Computed values

[r2SCAN] Hf-Mn-Sn compound HfMn6Sn6 [P6/mmm], neutral vacant Sn site, Wyckoff position 2d (1/3, 2/3, 0.5), Sn-rich conditions: unrelaxed E_form = 1.67 eV, net moment change = 2.6 μ_B